Simulation summary

According to r2SCAN meta-GGA, V4Mn3Ni (space group Pmmm) has a small-sphere absorption in water over the 400–700 nm range of 11 μm²/μm³ and a small-sphere absorption in water over the 700–1350 nm range of 5.6 μm²/μm³.

According to r2SCAN meta-GGA, Y3Mg2Pt3In (space group Amm2) has a small-sphere absorption in water over the 400–700 nm range of 21 μm²/μm³ and a small-sphere absorption in water over the 700–1350 nm range of 6.8 μm²/μm³.

At the r2SCAN meta-GGA level, Ga3Al5 (space group Fmmm) shows a small-sphere absorption in water over the 400–700 nm range of 1.9 μm²/μm³ and a small-sphere absorption in water over the 700–1350 nm range of 0.72 μm²/μm³.

At the r2SCAN meta-GGA level, Sr3Au4Si2 (space group C2/m) shows a small-sphere absorption in water over the 400–700 nm range of 32 μm²/μm³ and a small-sphere absorption in water over the 700–1350 nm range of 4.9 μm²/μm³.

At the r2SCAN meta-GGA level, SrY3S4 (space group Cmmm) shows a small-sphere absorption in water over the 400–700 nm range of 53 μm²/μm³ and a small-sphere absorption in water over the 700–1350 nm range of 5.7 μm²/μm³.

According to r2SCAN meta-GGA, TiPtP (space group P-62m) has a small-sphere absorption in water over the 400–700 nm range of 13 μm²/μm³ and a small-sphere absorption in water over the 700–1350 nm range of 4.7 μm²/μm³.

According to r2SCAN meta-GGA, SrAg4As2 (space group P42/mnm) has a small-sphere absorption in water over the 400–700 nm range of 14 μm²/μm³ and a small-sphere absorption in water over the 700–1350 nm range of 4.4 μm²/μm³.

According to r2SCAN meta-GGA, BaAg2Zn4 (space group I4/mmm) has a small-sphere absorption in water over the 400–700 nm range of 13 μm²/μm³ and a small-sphere absorption in water over the 700–1350 nm range of 5.0 μm²/μm³.

According to r2SCAN meta-GGA, HfAl7 (space group Fm-3m) has a small-sphere absorption in water over the 400–700 nm range of 10 μm²/μm³ and a small-sphere absorption in water over the 700–1350 nm range of 1.6 μm²/μm³.

At the r2SCAN meta-GGA level, Ca2AgGa3Al4 (space group P-4m2) shows a small-sphere absorption in water over the 400–700 nm range of 9.4 μm²/μm³ and a small-sphere absorption in water over the 700–1350 nm range of 5.7 μm²/μm³.

At the r2SCAN meta-GGA level, Ca3Cu7Ag2 (space group R-3m) shows a small-sphere absorption in water over the 400–700 nm range of 32 μm²/μm³ and a small-sphere absorption in water over the 700–1350 nm range of 2.5 μm²/μm³.

According to r2SCAN meta-GGA, MnAgZn2 (space group Fm-3m) has a small-sphere absorption in water over the 400–700 nm range of 26 μm²/μm³ and a small-sphere absorption in water over the 700–1350 nm range of 4.0 μm²/μm³.